Simulation summary

V$_5$Pd (C2/m) | DFT (PBEsol) | lowest ω$_{opt}$(Γ) (< 0 if imaginary) 150.8 cm-1
TaCoNi$_2$ (Pmmn) | EAM (force field) | lowest ω$_{opt}$(Γ) (< 0 if imaginary) 110.6 cm-1